Simulation summary

Formula	Space group	Theory	Bulk modulus B0 [GPa]
CuAl2PN4	Pmn21, orthorhombic	r2SCAN	215
GeAs	R-3, rhombohedral	r2SCAN	17
Mg4Mo6O15	Fmm2	r2SCAN	142
SrDy3Si4	P21/m, monoclinic	r²SCAN+rVV10	82
K2Ti2O5	C2/m, monoclinic	r2SCAN	63
Sc4BiAs3	Pm-3m	r²SCAN+rVV10	85
La4SiTe3	Pm-3m, cubic	r²SCAN+rVV10	61
Sr3GaN3	P63/m	r²SCAN+rVV10	71
Li2Mg2Hg3Al2S9	Cm	r²SCAN+rVV10	53
V4Mn5Co	C2/m, monoclinic	r2SCAN	112
TiB	Pnma, orthorhombic	r2SCAN	216
RbPt2RhSe6	P-31m, trigonal	r²SCAN+rVV10	31
AgPd7O12	P2/m, monoclinic	r2SCAN	176
Y2WC2Se2	I4/mmm	r2SCAN	96
Ti16Os16Ir16Ga15Ge	I-42m, tetragonal	r2SCAN	264
CrTe7O16	P1, triclinic	r2SCAN	34
NaPt2Cu3	P6/mmm, hexagonal	r2SCAN	128
SrYMgTaO6	P-1, triclinic	r2SCAN	157
Sc2CoAl3	P63/mmc, hexagonal	r2SCAN	109
CrTiO3	P-1, triclinic	r²SCAN+U	215
RuPtAs	Fm-3m, cubic	r²SCAN+rVV10	223
HfZnGa2	P42/mmc, tetragonal	r2SCAN	116
Zr2In2Si3Te	Cmcm, orthorhombic	r²SCAN+rVV10	74
Ir4ZnAl3	Pmmm, orthorhombic	r2SCAN	247
Ni2SnSb	P-6m2, hexagonal	r2SCAN	128
Nb3Cu2Tl2	P4/mmm, tetragonal	r2SCAN	95
Zr15WN16	P-6m2	r2SCAN	265
SnV2O4	P1, triclinic	r2SCAN	29
Li11Ti5O16	P-1, triclinic	r2SCAN	115
WRe5Ga6Si6	Pmm2, orthorhombic	r2SCAN	219
NiPd7In2Al2	Pm, monoclinic	r²SCAN+rVV10	165
NiPdGe	P4/nmm, tetragonal	r2SCAN	177